Simulation summary

1. H-capped Si(110) (one H per first-layer Si) functionalized with 7.2 F per nm² by displacement of H, recoil ejection of SiF from the surface, surface-normal impulse toward the vacuum on all of SiF, linked to the slab by 3 Si–Si bonds, its Si located 1.33 Å below the uppermost atom, 1.25 nm² cell at 0 K: r²SCAN mean Si-Si bond length between it and the surface before the kick 2.35 Å, Si-F bond length within the group before the kick 1.61 Å, sum of Bader charges over the group's atoms prior to recoil -0.03 e
2. the reaction AlCl3* → AlCl2* + Cl* on Al-terminated Al3Ta(110) precovered with 15.1 F per nm², 1.4 nm² cell: harmonic transition-state theory on RPBE//rev-vdW-DF2 (remark: the surface itself rearranges; counts from the reactant's rearranged layer; the search may have missed a lower arrangement of the layer; may include a further rebuilding of the surface; any barrier to entering the layer is left out; may be too fast, as any rise to the separated fragments isn't counted) log10 γ (reaction probability per gas-phase collision with the surface, no blocking by the layer, 300 °C) -1.7